Simulation summary

| Formula | Case | Functional | Remark | Core-level Zr 3d5/2 binding energy (from the vacuum level of the adsorbate-free surface, calibrated to one measured line) [eV] |
|---|---|---|---|---|
| hydroxylated (-111) surface of monoclinic ZrO2 with 4.5 bridging OH groups per nm² | Zr atom (in C9H17N2Zr; bonded to 2 N and 5 C, and to 2 O of the surface) of the adsorbed product of the step O-H* + ZrCp(NMe2)3 → O-Zr(C5H5)(NMe2)2* + HNMe2, areal coverage of 0.75 per square nanometer | PBEsol ΔSCF on r2SCAN+rVV10 geometries | its lab check passed, but had no case like this; its calibration, in a metal, may not carry over; the product may have lower forms; less sure for a transition metal in a compound | 185.42 |